Simulation summary

F4LiTl (#88) | r²SCAN | magnetic moment per atom 0.0 Bohr magnetons per atom
irarsite (IrAsS) (P213) | vdW-DF3-opt2 | magnetic moment per atom 0.0 Bohr magnetons per atom